Simulation summary

We ran r2SCAN meta-GGA on Cu8SnS8 (P-4m2) and found that its rigidity modulus is 26.9 GPa, its Young's modulus (Y) is 73.0 GPa, its transverse contraction ratio is 0.36, its volumetric mass density is 4.88 g/cm3, its K is 84.8 GPa and its AU is 0.81.

When Sr5(PO4)3Br (P63/m) is calculated with r2SCAN meta-GGA, the rigidity modulus is 39.7 GPa, the Young's modulus (Y) is 101 GPa, the transverse contraction ratio is 0.27, the volumetric mass density is 4.28 g/cm3, the K is 70.3 GPa and the AU is 0.13.

When Y3RhPt2Sn3 (P-62m) is calculated with r2SCAN meta-GGA, the rigidity modulus is 44.3 GPa, the Young's modulus (Y) is 118 GPa, the transverse contraction ratio is 0.33, the volumetric mass density is 9.64 g/cm3, the K is 117 GPa and the AU is 2.8.

When iodine trichloride (P-1) is calculated with r²SCAN+rVV10, the rigidity modulus is 7.4 GPa, the Young's modulus (Y) is 18.6 GPa, the transverse contraction ratio is 0.25, the volumetric mass density is 3.28 g/cm3, the K is 11.8 GPa and the AU is 1.9. As measured, it has a density of 3.177 g/cm³ (288 K).